{"formula": "CuMgVO₄", "sg": "Cmcm", "case": "N replacing O (N_O), 8f site at (0, 0.24, 0.53), most favorable growth conditions for the defect", "xc": "r²SCAN with HSE06 band edges", "remark": "further charges may be stable", "formation energy with the Fermi level at midgap [eV]": 3.07}
{"formula": "Y₃CuGeSe₇", "sg": "P6₃", "case": "Se vacancy (VSe), 6c site at fractional coordinates (0.09, 0.57, 0.75), growth optimized for forming this defect", "xc": "r²SCAN with HSE06 band edges", "remark": "further charges may be stable", "formation energy with the Fermi level at midgap [eV]": 1.28}
{"formula": "Cd2P6O17", "sg": "P21/c", "case": "interstitial Cd, in the growth that favours it most", "xc": "r²SCAN with HSE06 band edges", "remark": "further charges may be stable; By its imaginary polar vibration the perfect crystal would distort at 0 K, and these numbers are for the undistorted form", "formation energy with the Fermi level at midgap [eV]": 2.03}
{"formula": "BeSnP2", "sg": "I-42d", "case": "P vacancy, in the growth that favours it most", "xc": "r²SCAN with HSE06 band edges", "formation energy with the Fermi level at midgap [eV]": 1.61}
{"formula": "MgHg₃S₄", "sg": "P-43m", "case": "Li replacing Hg (LiHg), growth conditions giving the lowest defect formation energy", "xc": "r²SCAN+rVV10 with HSE06 band edges", "formation energy with the Fermi level at midgap [eV]": 0.37}
{"formula": "B-type Sc2O3", "sg": "C2/m", "case": "Zn on Sc's site, site 4i at 0.47 0 0.18, in the growth that favours it most", "xc": "r²SCAN with HSE06 band edges", "remark": "further charges may be stable", "formation energy with the Fermi level at midgap [eV]": 0.11}
{"formula": "double perovskite barium indium niobate", "case": "Ba vacancy (VBa), growth conditions giving the lowest defect formation energy", "xc": "r²SCAN with HSE06 band edges", "remark": "further charges may be stable", "formation energy with the Fermi level at midgap [eV]": 0.40}
{"formula": "clinopyroxene magnesium metagermanate", "case": "N replacing O (NO), 8f site at (0.14, 0.43, 0.6), most favorable growth conditions for the defect", "xc": "r²SCAN with HSE06 band edges", "formation energy with the Fermi level at midgap [eV]": 2.50}